We ran r²SCAN molecular dynamics on one impact of a neutral 50 eV Ar atom on bare Si(100), with buckled dimers (p(2×2)) (incident at 30° from the normal, on a line that passes 0.40 Å from Si 0.7 Å below the top and 1.33 Å from Si 1.4 Å below the top, slab at 0 K) (remark: one trajectory, not a mean) and found that its minimum projectile–Si distance along the trajectory is 1.35 Å and its peak recoil kinetic energy of any single Si atom in the slab is 34.21 eV.